Calculated properties

[HSE06] Ac8 O19 Ru4 (P-4): computed band gap Eg = 2.0 eV
[r2SCAN] Fe2 Rh3 Si1 (C2/m): computed band gap Eg = 0.0 eV
[r2SCAN] Ca1 S1 Sb1 Sc1 (P4/nmm): computed band gap Eg = 0.0 eV
[HSE06] Ag1 Ca1 F1 S1 (P4/nmm): computed band gap Eg = 2.3 eV
[r2SCAN+U] SrY2NiO5 (P4/mbm): computed band gap Eg = 3.0 eV
[r2SCAN] Fe1 Ga2 Ge1 (Cmc21): computed band gap Eg = 0.0 eV
[r2SCAN] Cr1 Ga1 N1 V1 (Pmma): computed band gap Eg = 0.0 eV
[PBEsol] FePd3Si2 (P21/m): computed band gap Eg = 0.0 eV
[HSE06] BaCa2LaMnFeNb2O12 (Cc): computed band gap Eg = 1.9 eV
[r2SCANh] bismuth indate (Pna21): computed band gap Eg = 4.2 eV
[r2SCAN+U] Nb2 O5 V1 (C2/c): computed band gap Eg = 0.3 eV
[r2SCAN+rVV10] Ga1 N1 O4 Sn1 (Pmn21): computed band gap Eg = 1.6 eV
[r2SCAN+rVV10] Co1 Ge1 N1 S2 (Pmm2): computed band gap Eg = 0.0 eV
[r2SCAN+U] Cu1 O2 Zn1 (C2/m): computed band gap Eg = 1.4 eV
[HSE06] AcNbO4 (P2/c): computed band gap Eg = 5.0 eV
[HSE06] germanium disulphide (P42/nmc): computed band gap Eg = 2.2 eV; vs experiment: GeS2 (amorphous): optical gap 3.2 eV (298 K, approximate)
[r2SCAN+rVV10] Mo1 N2 Sn1 (P21/m): computed band gap Eg = 0.0 eV
[r2SCAN] MoSi3 (I4/mmm): computed band gap Eg = 0.0 eV
[HSE06] AlN (P3m1): computed band gap Eg = 5.1 eV; vs experiment: AlN (wurtzite, P63mc): band gap 6.2 eV (300 K, direct)
[r2SCAN] Ag1 Ir2 O6 Sc1 (Cmmm): computed band gap Eg = 0.0 eV
[HSE06] α-divanadium pentoxide (Pmmn): computed band gap Eg = 3.3 eV; vs experiment: band gap 2.23 eV
[r2SCAN] CrVO4-type aluminium orthophosphate: computed band gap Eg = 6.3 eV; vs experiment: AlPO4 (phase not stated): optical gap 8.1 eV
[HSE06] Li4 Nb1 O5 (P-1): computed band gap Eg = 1.9 eV
[r2SCAN] Co1 Fe2 Ir3 (Cmmm): computed band gap Eg = 0.0 eV